We ran B3LYP-D4/C-PCM on the first transition state in the aqueous cleavage of the Si-F bond of Si(OSiH3)3-F (a cluster model of fluorinated SiO2) by water (helped by F⁻) (3 further explicit waters, etchant at 1 mol/L, associative path; at this point: Si-O forms) and found that its Si-F distance (bond to the leaving group) is 1.653 Å, its magnitude of the imaginary frequency is 138 cm-1, its Si-O distance (forming bond) is 2.314 Å and its angle between the forming bond and the bond to the leaving group is 180 degrees. We ran PBE0-D3(BJ) on gaseous SiF3(hmds) (hmds: bis(trimethylsilyl)amido) and found that its Si-F distance (centre to ligand) is 1.580 Å, its Si-N distance (centre to ligand) is 1.678 Å, its intrinsic atomic orbital charge on the central Si is 1.96 e and its Bader charge on the central Si is 3.29 e.